{"formula": "wurtzite ZnO with Li on 4.17% of the cation sites and Sc on 4.17% of the cation sites", "case": "stress-free, one quasi-random Zn44Li2Sc2O48 cell, lowest unconstrained path found for polarization reversal in 48 formula units", "xc": "r2SCAN+rVV10", "remark": "not checked against measurements", "transition-state energy for polarization switching, relative to the initial polar state [meV per formula unit]": 61.4}
{"formula": "CCHCHC adsorbed on Ir(100)", "xc": "rev-vdW-DF2", "d(C_ads–Ir_surf), shortest [Å]": 1.99, "length of the longest C-C bond within the adsorbed species [Å]": 1.45, "carbon–hydrogen bond length in the adsorbate [Å]": 1.09}
{"formula": "5-atom Nb cluster on the Ti(0001) surface", "case": "unreacted with the surface", "xc": "RPBE", "remark": "the same calculation in r2SCAN+rVV10 missed its lab check; the slab's magnetism may be an artefact", "energy difference between heaped or upright and flat-lying structures (former minus latter) [eV]": 0.76}
{"formula": "amorphous In-Zn oxide (In:Zn = 1:1)", "case": "O atom (bonded to 2 In and 1 Zn; 3.37 Å from the defect) at an O vacancy with one H 4.6 Å away (charge -1; as H on metal; the missing O was bonded to 3 In and 1 Zn; the metals nearest to the vacant site are In at 1.7 Å, In at 2.3 Å, In at 2.5 Å, In at 2.5 Å and Zn at 3.5 Å)", "xc": "r²SCAN", "remark": "not checked against measurements; a learned potential made the glass; it may ionize in a larger cell; metals trap two of the electrons, and in HSE06 such forms are almost never as stable as charge +1; without the cell's charged background, about 0.2 eV higher per unit of positive charge; with the core hole its sign may differ", "initial-state O 1s core-level binding energy shift relative to the O average in the defect-free film [eV]": 0.12, "initial-state contribution to the O 1s binding energy shift, referenced to the same atom with no defect present [eV]": -0.18}
{"formula": "a bilayer of WSSe (S-W-Se from the bottom) on WSSe (Se-W-S from the bottom) sliding from AbA BcB to AbA CaC stacking", "case": "under a vertical pressure of 2 GPa, sites lettered from the bottom, anions in capitals", "xc": "DFT-LDA", "remark": "the same calculation in r2SCAN+rVV10 missed its lab check", "Frenkel–Kontorova soliton width for a shear wall [nm]": 2.88}
{"formula": "cleavage of Si-Ge in Si(OSiH₃)₂(GeH₃)-GeH₃ by aqueous F⁻ (model cluster for SiGe with its native oxide on top)", "case": "3 further explicit waters, etchant at 1 mol/L, associative path", "xc": "r2SCAN-D4/SMD//B3LYP-D4", "remark": "this method missed its lab check", "free energy of the Si–F bond-forming transition state TS1 relative to the isolated reactants at 25 °C [kJ/mol]": 32.5}
{"formula": "bond scission in Rh(CH₂CHCH₂)(CO)₂* to give Rh(CH₂CHCH₂)(CO)* and CO* on the RhAl(110) slab terminated by Al and Rh and precovered with rhodium at 15.8 atoms/nm²", "case": "1.01 nm² cell", "xc": "optB88-vdW//rev-vdW-DF2", "remark": "the same calculation in rev-vdW-DF2 missed its lab check on clean surfaces' barriers", "ETS − E(gas-phase reactant) [eV]": -3.54, "difference in gas-referenced transition-state energy between the covered and clean surfaces (covered − clean) [eV]": -0.91}
{"formula": "the gas-phase protolysis MoO2F2 + CH3CH(CH3)OH → MoO2(CH3CH(CH3)O)F + HF", "xc": "ωB97X-D3(BJ)", "reacting Mo-F bond length in reactant 1 [Å]": 1.84, "Mayer bond index for the Mo-F bond that reacts in the first reactant": 0.82, "first reactant's Hirshfeld charge on molybdenum [e]": 1.10, "length of the reacting H–O bond in the second reactant [Å]": 0.96, "MBO(H–O) for the reacting bond in the second reactant": 0.98}
{"formula": "reaction tmeda* → CH3N(CH3)CH2CH2* + N(CH3)2* on Al-terminated Ni2Al3(10-11)", "case": "tmeda: tetramethylethylenediamine", "xc": "rev-vdW-DF2", "breaking C-N bond distance at the TS [Å]": 2.28, "absolute value of the transition-state imaginary frequency, frozen slab [1/cm]": 250, "Q_ads^TS (Bader, net) [e]": -0.91, "zero-point energy correction to the forward activation energy [eV]": -0.21}
{"formula": "amorphous In-Zn mixed oxide with a molar In-to-Zn ratio of 2:1", "case": "O atom (bonded to 4 In; 3.42 Å from the defect) at interstitial H (charge -1; as a hydroxyl; nearest metals In at 2.4 Å, In at 2.7 Å, In at 2.7 Å, In at 2.8 Å and Zn at 2.8 Å)", "xc": "HSE06 on r2SCAN geometries", "remark": "such values missed their lab check; a learned potential made the glass; the structure isn't a minimum in HSE06; it may ionize in a larger cell; metals trap two of the electrons, and in HSE06 such forms are almost never as stable as charge +1", "¹⁷O quadrupolar coupling constant C_Q [MHz]": 3.38}
{"formula": "amorphous form of Ga₂O₃", "case": "O atom (bonded to 3 Ga; 2.32 Å from the defect) at an O vacancy with one H 2.4 Å away (charge -1; as H on metal; the missing O was bonded to 4 Ga; the metals nearest to the vacant site are Ga at 1.2 Å, Ga at 1.5 Å, Ga at 3.2 Å, Ga at 3.4 Å and Ga at 3.4 Å)", "xc": "HSE06 on r2SCAN geometries", "remark": "such values missed their lab check; a learned potential made the glass; metals trap two of the electrons", "¹⁷O quadrupolar coupling constant C_Q [MHz]": 2.58}
{"formula": "amorphous Ga-Zn mixed oxide with a molar Ga-to-Zn ratio of 1:5", "case": "Zn atom (with a share of the trapped electrons; neighbours O at 2.01 and 2.04 Å; H at 1.77 Å; nearest metal Ga at 2.41 Å; 1.25 Å from the defect) at an O vacancy with one H 2.3 Å away (charge -1; as H on metal; the missing O was bonded to 1 Ga and 3 Zn; the metals nearest to the vacant site are Zn at 1.3 Å, Ga at 1.5 Å, Zn at 2.0 Å, Zn at 2.4 Å and Zn at 3.5 Å)", "xc": "r2SCAN ΔSCF", "remark": "not checked against measurements; a learned potential made the glass; metals trap two of the electrons, and in HSE06 such forms are almost never as stable as charge +1; without the cell's charged background, about 0.2 eV higher per unit of positive charge", "EB(Zn 2p) − ⟨EB(Zn 2p, defect-free film)⟩ [eV]": 0.24}
{"formula": "breaking of the silicon-silicon bond in Si(SiH₃)F₂-SiH₃ (a molecular model of silicon) by the F⁻ ion in water", "case": "no further explicit waters, etchant at 1 mol/L, associative path", "xc": "r2SCAN-D4/SMD//B3LYP-D4", "remark": "this method missed its lab check; rough, as its top isn't a saddle; with so few waters the barrier may be far off", "effective activation Gibbs energy at 25 °C (maximum rise above the lowest preceding minimum, reactants included) [kJ/mol]": 71.3, "log10 of the Eyring rate constant per bond (s⁻¹) at 25 °C and 1 M etchant": 0.3}
{"formula": "bare α-Al2O3(1-102)", "case": "ordered monolayer of the alcohol C12H26O (R-OH → RO* + H*, R = dodecyl, H* on a surface anion), 2.74 molecules per nm², 2 per cell", "xc": "rev-vdW-DF2", "remark": "this kind of calculation missed its lab check", "monolayer thickness d between the uppermost atoms of the uncoated substrate and of the molecules, neglecting H [Å]": 8.6}
{"formula": "amorphous In-Ga-Zn oxide (In:Ga:Zn = 5:1:6)", "case": "O atom (bonded to 1 In, 1 Ga and 2 Zn; 2.88 Å from the defect) at interstitial H (charge -1; as a hydroxyl; nearest metals Zn at 2.3 Å, In at 2.5 Å, Ga at 2.8 Å, In at 3.0 Å and Zn at 3.2 Å)", "xc": "r²SCAN", "remark": "not checked against measurements; a learned potential made the glass; it may ionize in a larger cell; metals trap two of the electrons, and in HSE06 such forms are almost never as stable as charge +1; includes a lasting rearrangement of the glass; without the cell's charged background, about 0.2 eV higher per unit of positive charge; with the core hole its sign may differ", "initial-state O 1s core-level binding energy shift relative to the O average in the defect-free film [eV]": -0.05, "initial-state contribution to the O 1s binding energy shift, referenced to the same atom with no defect present [eV]": -0.09}
{"formula": "Pd_6 cluster on uncovered β-Si₃N₄(0001)", "case": "lowest form found, unreacted with the surface", "xc": "rev-vdW-DF2", "remark": "the same calculation in r2SCAN+rVV10 missed its lab check; a larger cell may hold a lower, longer shape; the surface is metastable, as it has a lower form; the flat form isn't level", "−E_form per atom of the adsorbed cluster, relative to isolated adatoms (positive = stable) [eV]": -0.10, "energy cost of splitting off one atom as an isolated adatom [eV]": -0.10, "energy per atom relative to the bulk metal [eV]": 0.08, "binding energy per atom relative to free atoms (positive = bound) [eV]": 3.95, "E_4 + E_2 − EN (adsorbed clusters, N the total number of atoms) [eV]": -0.30, "E_3 + E_3 − EN (adsorbed clusters, N the total number of atoms) [eV]": -0.77}
{"formula": "a single Bi adatom at a close-packed step of W(110)", "xc": "r2SCAN+rVV10", "remark": "this method missed its lab check on metal adatoms; the slab's magnetism may be an artefact", "E_ads(step foot) relative to the gas-phase atom (negative = exothermic) [eV]": -4.872}
{"formula": "HfF₄ in amorphous form", "case": "reaction Hf(OCH3)2* + F* + CH3OH(g) → Hf(OCH3)3* + HF(g) at a top Hf atom (originally bonded to 6 F), 1.39 nm² cell", "xc": "ωB97M-V//r2SCAN+rVV10", "remark": "not checked against measurements; one site of one small amorphous model", "energy of reaction for ligand uptake [eV]": 0.29}
{"formula": "amorphous In-Ga-Zn oxide (In:Ga:Zn = 1:3:2)", "case": "Ga atom (bonded to 4 O; 3.47 Å from the defect) at interstitial H (charge +1; as a hydroxyl; nearest metals Ga at 2.5 Å, Ga at 2.5 Å, Ga at 3.3 Å, Zn at 3.4 Å and Ga at 3.5 Å)", "xc": "r²SCAN", "remark": "such values missed their lab check; a learned potential made the glass", "⁷¹Ga quadrupolar coupling constant C_Q [MHz]": 23.1, "EFG tensor asymmetry": 0.36}
{"formula": "amorphous In-Ga oxide (In:Ga = 1:5)", "case": "In atom (bonded to 6 O; 3.82 Å from the defect) at an O vacancy with one H 2.8 Å away (charge -1; as H on metal; the missing O was bonded to 3 Ga; the metals nearest to the vacant site are Ga at 1.5 Å, Ga at 1.7 Å, Ga at 2.2 Å, Ga at 3.2 Å and Ga at 3.3 Å)", "xc": "HSE06 on r2SCAN geometries", "remark": "such values missed their lab check, which had only other elements; a learned potential made the glass; metals trap two of the electrons, and in HSE06 such forms are almost never as stable as charge +1", "¹¹⁵In quadrupolar coupling constant C_Q [MHz]": 121}
{"formula": "bare Rh(111) surface", "case": "ordered monolayer of the phosphonic acid C12H11O3P (R-PO(OH)2 → RPO3H* + ½ H2, R = biphenyl-4-yl), 4.02 molecules per nm², 2 per cell", "xc": "rev-vdW-DF2", "remark": "not checked against measurements", "average reaction energy per adsorbate (uncoated surface and gas as reference, negative = favourable) [eV]": -2.27, "reaction energy per unit area relative to the uncoated surface and gas-phase molecules (negative = favorable) [eV/nm²]": -9.1, "work function of the bare surface [eV]": 5.45}
{"formula": "HfS2 (P-3m1) with N on 1.04% of the S sites (3.1×10²⁰ cm⁻³)", "case": "bulk layered crystal, periodic array of neutral dopants, at the undoped r2SCAN+rVV10 lattice, no spin-orbit coupling", "xc": "LAK on r2SCAN+rVV10 geometries", "remark": "the same calculation in HSE06 missed its lab check", "computed Δ(EC − EV) on doping for the host-like band edges [eV]": 0.018}
{"formula": "amorphous form of In₂O₃", "case": "In atom (bonded to 6 O; 3.09 Å from the defect) at interstitial H (charge -1; as a hydroxyl; nearest metals In at 2.3 Å, In at 2.7 Å, In at 2.7 Å, In at 2.8 Å and In at 3.1 Å)", "xc": "LAK on r2SCAN geometries", "remark": "such values missed their lab check, which had only other elements; a learned potential made the glass; it may ionize in a larger cell; metals trap two of the electrons, and in HSE06 such forms are almost never as stable as charge +1; includes a lasting rearrangement of the glass", "¹¹⁵In quadrupolar coupling constant C_Q [MHz]": -317}
{"formula": "3C-carborundum", "sg": "#216", "case": "sulfur interstitial (Sᵢ), in the lowest form on its migration path", "xc": "HSE", "remark": "depends on the cell's size; not checked against measurements", "algebraically smallest eigenvalue of Pij, the elastic dipole tensor, in the 0 charge state (positive if the crystal expands) [eV]": 9.2, "median of the three elastic dipole tensor eigenvalues for the defect with charge 0 (positive when the crystal tends to expand) [eV]": 16.3, "largest principal value of the elastic dipole tensor in charge state 0 (positive for lattice expansion) [eV]": 52.4}